## dissociative attachment process e + InH2Cl → H + InHCl⁻ in the gas phase
r2SCAN-D4//ωB97X-D3(BJ) results
remark: not checked against measurements
0 K thermochemical limit for the reaction: 0.71 eV

## gas-phase dissociative ionization e⁻ + (SiMeCl2)2 → CH3SiClSiCl2CH3⁺ (rearranged) + Cl + 2 e⁻, parent molecule: 1,1,2,2-tetrachloro-1,2-dimethyldisilane
ωB97M-V//ωB97X-D3(BJ) results
remark: not checked against measurements
0 K thermochemical limit for the reaction: 11.46 eV

## gas-phase dissociative ionization e⁻ + VO(OiPr) → V(OiPr)⁺ + O + 2 e⁻
CCSD(T)//ωB97X-D3(BJ) results
remark: not checked against measurements; some of this molecule's thresholds have a large triples correction
0 K thermochemical limit for the reaction: 12.95 eV

## SiClBr⁺ + H + 2e⁻ channel in electron ionization of gaseous SiHClBr
PBE0-D3(BJ)//ωB97X-D3(BJ) results
remark: not checked against measurements
0 K thermochemical limit for the reaction: 11.34 eV